First-principles data

Ag8ReSb7Te16 (R-3m) was studied in DFT-LDA, where its bulk elastic modulus equals 66 GPa.

Within r2SCAN meta-GGA, KNbN₂ (Pna2₁, no. 33) is found to have a bulk elastic modulus of 58 GPa.

Rb₆W₂O₉ (I4/m, no. 87) was studied in r2SCAN meta-GGA, where its bulk elastic modulus equals 19 GPa.

Zn₄GaAl₅S₁₂ (P1, no. 1) was studied in r2SCAN meta-GGA, where its bulk elastic modulus equals 41 GPa.

Hg₃Hf₆N₄ (R3̄m, no. 166) was studied in r2SCAN meta-GGA, where its bulk elastic modulus equals 170 GPa.

Ga₃RhO₆ (P2₁/c, no. 14) was studied in r2SCAN meta-GGA, where its bulk elastic modulus equals 181 GPa.

Within r2SCAN meta-GGA, MgTaN2 (I41/amd) is found to have a bulk elastic modulus of 263 GPa.

Within r2SCAN meta-GGA, MoGeSi (Cmcm, no. 63) is found to have a bulk elastic modulus of 197 GPa.

Ca5Cu6PbP6 (P-31m) was studied in r2SCAN meta-GGA, where its bulk elastic modulus equals 80 GPa.

Sr₄Hf₅N₉ (P2₁/m, no. 11) was studied in r2SCAN meta-GGA, where its bulk elastic modulus equals 156 GPa.

AgCu₂SbTe₄ (I4̄2m, no. 121) was studied in r2SCAN+rVV10, where its bulk elastic modulus equals 53 GPa.

Rb₃K₃Sn₂O₃I₄ (P3̄m1, no. 164) was studied in r2SCAN+rVV10, where its bulk elastic modulus equals 22 GPa.